Calculated properties

| formula | case | functional | remark | result |
|---|---|---|---|---|
| Ru(0001) (clean surface) | reaction AlMe3 → AlMe2* + Me* (AlMe3 = trimethylaluminium) at a full inhibitor layer of butanethiol (bound by BuSH → C4H9S* + ½ H2; 5.7 per nm²), 10 Pa gas pressure, 1.57 nm² cell | transition-state theory on rev-vdW-DF2//r2SCAN+rVV10 | not checked against measurements; from a constrained structure, not a true saddle; the inhibitors move aside, over an unknown barrier; the top may be a constrained point on the way into the layer; with estimated vibrations | Arrhenius activation energy of the reaction from the adsorbed state at 250 °C 1.98 eV; base-10 logarithm of the unimolecular rate constant from the adsorbed state in s⁻¹ at 250 °C -8.2; lg(k_rev/s⁻¹), T = 250 °C 0.8; log10(forward TOF / s⁻¹) at 250 °C, without the back reaction -17.3 |
| amorphous TiO2 with 4.1 OH per nm² | reaction O-[C3H9Si]* + Ru(EtCp)2 → O-Ru(EtCp)* + [C3H9Si]EtCp (Ru(EtCp)2 = bis(ethylcyclopentadienyl)ruthenium) at a full inhibitor layer of (dimethylamino)trimethylsilane (bound by SiMe3(NMe2) + H* → SiC3H9* + C2H7N; 3.4 per nm²), less one molecule per cell,, 1.46 nm² cell, gas at 10 Pa | transition-state theory on r2SCAN+rVV10 | not checked against measurements; one patch of a glass that a learned potential made; with estimated vibrations | log10 of the net turnover frequency in s⁻¹ at 150 °C, neglecting competing reactions -39.5; log10 of the net turnover frequency in s⁻¹ at 250 °C, neglecting competing reactions -32.3; log10 of the net turnover frequency in s⁻¹ at 350 °C, neglecting competing reactions -27.4 |